Calculated properties

LAK on r2SCAN geometries run on R3m InGaZnO₄ with 11.1% of the Ga atoms replaced by La (1.4×10²¹ cm⁻³), crystal with Ga and Zn in separate layers, periodic array of neutral dopants, at the undoped r2SCAN lattice, no spin-orbit coupling (remark: not checked against measurements) finished: calculated band gap Eg of the undoped host = 1.981 eV, calculated doped-supercell band gap (filled to empty bands, sampled k-points) = 2.113 eV
r2SCAN on r2SCAN+rVV10 geometries run on slab model of the orthorhombic Pca21 HfO₂ (100) surface (free-standing, 6 cation layers), polar axis c, 1×2 cell, bare, doped with 1 Ta for Hf and 1 N for O per 51 Å² cell, dopants in the outermost cation layer (remark: the same calculation in r2SCAN+rVV10 missed its lab check; the doped film is only metastable with the dopants in the middle) finished: ΔE_seg from the slab center, negative if favorable = -0.720 eV per Ta
G0W0@ωB97X-D3(BJ)//ωB97X-D3(BJ) run on gaseous AlCl2(OH2), name: aquadichloroaluminium (remark: not checked against measurements) finished: negative of the energy of occupied level 13 relative to vacuum, counted from the highest, degenerate levels grouped = 24.5 eV, negative of the energy of occupied level 14 relative to vacuum, counted from the highest, degenerate levels grouped = 35.1 eV
r2SCAN run on Zn substituting for Al at the (211) twin boundary in θ-CuAl₂, substituting for Al 1.3 Å from the boundary plane, one solute atom per 0.74 nm² (remark: not checked against measurements) finished: energy of the segregated solute minus that of the solute on a substitutional site in bulk CuAl₂ = -0.21 eV
rev-vdW-DF2 run on Mo(110) (clean), band of the C-H stretch of CH bonded to two C and Mo (one mode per cell) at the reacting site before the step C5H5* → C5H4* + H* (earlier: Cp is adsorbed alone), 1.1 nm² cell (remark: such values missed their lab check in r2SCAN+rVV10) finished: harmonic vibrational frequency = 3114 cm-1
HSE06 ΔSCF on r2SCAN+rVV10 geometries run on bare InP(110) surface, surface In atom (bonded to 3 P, and to O of the adsorbate; 0.5 Å below the adsorbate-free surface's top heavy atom) beside intact adsorbed HCOOH, coverage 0.68 per nm² (remark: its lab check passed, but had no case like this) finished: XPS chemical shift of In 3d5/2 from the substrate component = 0.14 eV
HSE06-D3(BJ)//r2SCAN+rVV10 run on non-crystalline SiO₂ bearing 4.1 fluorine atoms per nm², etch step (*O)SiF3 + *Si-F → *O-*Si + SiF4(g) (SiF4 leaving, with a neighbour's F; once the site has reacted with 2 HF), at the Si that starts bonded to F at 1.56, F at 1.57, F at 1.57 and O at 1.60 Å, whose 1.60 Å bond breaks, 1.45 nm² cell (remark: not checked against measurements; one patch of a glass that a learned potential made; one site of one small amorphous model; the surface is metastable, as it has a lower form) finished: reaction energy, products adsorbed (before desorption) = 2.18 eV
ωB97M-V//ωB97X-D3(BJ) run on intermediate of the gas-phase ligand exchange Ni(CH2CHCH2)Cp + SiH2I2 → NiCpI + SiH2ICH2CHCH2, singlet, whose only reacting bonds are the old Ni-C and the new Ni-I (remark: not checked against measurements) finished: enthalpy relative to the separated reactants at 298 K = 32.4 kJ mol⁻¹
LAK on r2SCAN geometries run on β-Ga₂O₃:P (C2/m) with [P] = 3.2×10²¹ cm⁻³ (8.33% of the Ga sites), periodic array of neutral dopants, site beside 4 O, at the undoped r2SCAN lattice, site symmetry m, no spin-orbit coupling (remark: not checked against measurements; another form is close in energy, and other methods may prefer it) finished: calculated doped-supercell band gap (filled to empty bands, sampled k-points) = 1.731 eV
r2SCAN+rVV10 on rescaled rev-vdW-DF2 geometries run on Nb in place of one Ir atom 0.6 Å below the Si-terminated IrSi(011) surface, axes b < a < c (remark: the same calculation in rev-vdW-DF2 missed its lab check on pure metals) finished: E_f(Nb_Ir) with respect to solid Nb and Ir = 1.10 eV, energy change on moving the impurity to this site from an equivalent site 3.5 Å below the surface = 0.35 eV
r2SCAN+rVV10 run on (10-10) face of beta-Si₃N₄, initially pristine, after hydrogen adsorption to a coverage of 13.6 atoms per nm², 1.32 nm² cell (remark: a rebuilt layer, which a real surface needn't reach) finished: pre-modification mean Bader charge of surface N that becomes bonded to 1 added H = -2.30 e, mean Bader charge of surface N bonded to 1 added H, after modification = -2.01 e, initial mean bond distance to back-bonded Si neighbors, intact bonds, for surface N that takes up 1 added H = 1.642 Å, mean bond distance from surface N carrying 1 added H to its back-bonded Si neighbors, intact bonds, after modification = 1.712 Å
RPBE//rev-vdW-DF2 run on reaction MoBr₄* + Si* -> MoBr₃* + SiBr* on silicon-terminated hexagonal MoSi₂(10-11) (remark: the surface itself rearranges; a much lower path may exist; further bonds break past the saddle) finished: activation barrier from reactants adsorbed at infinite separation = 1.29 eV
RPBE on rescaled r2SCAN geometries run on cubic Al₃Sc in Pm-3m, suspended 2.53 nm diameter [100]-oriented nanowire, 120 atoms per repeat, as Al90Sc30, 300 K, current along the wire (remark: not checked against measurements) finished: ballistic-limit conductance (chemical potential shift Δμ = -0.2 eV) = 25.2 G₀, ballistic-limit conductance (chemical potential shift Δμ = -0.1 eV) = 23.6 G₀, ballistic-limit conductance (chemical potential shift Δμ = +0.1 eV) = 24.3 G₀, ballistic-limit conductance (chemical potential shift Δμ = +0.2 eV) = 25.1 G₀
HSE06 ΔSCF on r2SCAN+rVV10 geometries run on pristine bixbyite-type In₂O₃(111), surface In atom (bonded to 5 O, and to Cl of the adsorbate; 1.1 Å below the adsorbate-free surface's top heavy atom; one of 3 alike) beside reacted HfCl4 (split into Cl3Hf (on In and O) and Cl (on In)), coverage 0.56 per nm² (remark: its lab check passed, but had no case like this; its calibration, in a metal, may not carry over; other products may be lower) finished: In 3d5/2 binding energy (referenced to the vacuum level of the adsorbate-free surface, calibrated to one measured line) = 449.85 eV
r2SCAN+rVV10 run on GaN:Be,Si (4.17 and 4.17 cat%, respectively), layered hexagonal structure with the layers fixed flat, stress-free, one quasi-random Ga44Be2Si2N48 cell (remark: the same calculation in HSE06 missed its lab check) finished: calculated band gap (counting any defect levels) = 2.0 eV
r2SCAN run on O vacancy with added H near the interface of SiO2 on the polar faces of 4H-SiC (model 3), 0.8 Å into the amorphous SiO2 from interface 1, the Si face, (0001), of 4H-SiC against SiO2 (remark: one site in one model; its depth differs with its charge; the same calculation in HSE06 missed its lab check) finished: position of the +1/0 charge transition level relative to the valence-band maximum of 4H-SiC = 1.39 eV, position of the 0/-1 charge transition level relative to the valence-band maximum of 4H-SiC = 2.47 eV